r2SCAN meta-GGA predicts that a neutral Mg-site vacancy in MgRh₂Al (space group Fm3̄m) (32-atom cell, from the pure elements) (remark: doubtful) has a formation energy of 2.98 eV.
DFT (PBEsol) predicts that a neutral Rh-site vacancy in Nb₂RhAu₂ (space group Immm) (35-atom cell, from the pure elements) has a formation energy of 3.58 eV.
HSE06 hybrid DFT gives a neutral Pt-site vacancy in Ca₃YPt₄ (space group I4/mmm) (32-atom cell, from the pure elements) (remark: doubtful: it includes the strain energy of another functional's geometry) a formation energy of 1.62 eV.
r2SCAN meta-GGA gives a neutral Nb-site vacancy (site 1 of 2) in Nb₄ZnAlC₂ (space group P6̄m2) (32-atom cell, from the pure elements) a formation energy of 3.94 eV.